Calculated properties

Within r2SCAN, tetragonal LaOCl (P4/nmm, #129) is found to have an electronic contribution to the dielectric constant of 4.04, an ionic contribution to the dielectric constant of 11.1, a n of 2.01, a Δn of 0.059, a R (below E_g) of 0.113 and an electronic contribution to the polarizability of 7.08 Å³ per formula unit.
Within HSE06, CsTa3O6(SeO3)2 (P-3m1, #164) is found to have an electronic contribution to the dielectric constant of 3.60, a n of 1.90, a Δn of 0.300, a R (below E_g) of 0.096 and an electronic contribution to the polarizability of 31.5 Å³ per formula unit.
Ca3NF3 (Pm-3m) was studied in r2SCAN, where its electronic contribution to the dielectric constant equals 3.14, its ionic contribution to the dielectric constant equals 7.51, its n equals 1.77, its Δn equals 0.000, its R (below E_g) equals 0.077 and its electronic contribution to the polarizability equals 10.9 Å³ per formula unit.
Within r²SCAN+U and HSE06, CaVSb2O8 (Cmmm, #65) is found to have an electronic contribution to the dielectric constant of 4.40, an ionic contribution to the dielectric constant of 17.5, a n of 2.10, a Δn of 0.206, a R (below E_g) of 0.126 and an electronic contribution to the polarizability of 18.0 Å³ per formula unit.
Ti3O5F (P-1, #2) was studied in HSE06, where its electronic contribution to the dielectric constant equals 5.16, its n equals 2.27, its Δn equals 0.320, its R (below E_g) equals 0.151 and its electronic contribution to the polarizability equals 13.6 Å³ per formula unit.
Within r²SCAN+U and HSE06, Ca3Cr2O8 (C2, #5) is found to have an electronic contribution to the dielectric constant of 3.82, an ionic contribution to the dielectric constant of 18.5, a n of 1.96, a Δn of 0.026, a R (below E_g) of 0.104 and an electronic contribution to the polarizability of 18.8 Å³ per formula unit.
Within HSE06, FeCH3PO3·H2O (P2_1, #4) is found to have an electronic contribution to the dielectric constant of 2.51, a n of 1.58, a Δn of 0.042, a R (below E_g) of 0.051 and an electronic contribution to the polarizability of 9.25 Å³ per formula unit.
normal spinel Mg2SnO4 (Fd-3m, #227) was studied in r2SCAN, where its electronic contribution to the dielectric constant equals 3.51, its ionic contribution to the dielectric constant equals 5.69, its n equals 1.87, its Δn equals 0.000, its R (below E_g) equals 0.092 and its electronic contribution to the polarizability equals 8.56 Å³ per formula unit.